First-principles data

Crystal	Case	Theory	Remark	Result
Si-segregated Ir(111)/TiN(001) coincidence interface	one impurity atom per 1.02 nm², near-coincidence match of 16:11 surface cells, in-plane rotation 4.3°, misfit accommodated by straining TiN 3.6% and 0.3%	r2SCAN	not checked against measurements; an idealized interface, with no sites tried inside the TiN	ΔE_seg^s, bulk Ir substitutional site → Ir fracture surface (negative if segregation is favored) -0.94 eV
Cu at the coincidence interface of Ir(111) with bcc Ta(110)	A = 0.77 nm² per solute, coincidence lattice of 6:5 surface meshes, azimuthal rotation 19.5°, Ta strained by 0.8% and -1.3%	r2SCAN	not checked against measurements; an idealized interface, with no sites tried inside the Ta; the conductor would break within itself first	ΔE_seg^s, bulk Ir substitutional site → Ir fracture surface (negative if segregation is favored) -0.37 eV
silver impurity at the CSL Σ3 (112)[1-10] symmetric tilt boundary in face-centred cubic iridium	area per solute atom of 0.72 nm²	r2SCAN	not checked against measurements	solute segregation energy at the as-cleaved fracture surface, no redistribution to more stable sites, relative to a substitutional site in bulk Ir (negative means attraction to the surface) -0.98 eV
W at the coincidence interface of Ir(111) with Si-terminated 3C-SiC(111)	one solute atom per 0.77 nm², matched at 4:3 surface cells, rotated by 30°, SiC strained by 1.9% and 1.9%	r2SCAN	not checked against measurements; an idealized interface, with no sites tried inside the SiC; the conductor would break within itself first; includes a transfer of charge that parted faces wouldn't have	surface segregation energy E_seg^surf relative to substitution in bulk Ir, solute on the SiC fracture surface (negative if bound) 3.72 eV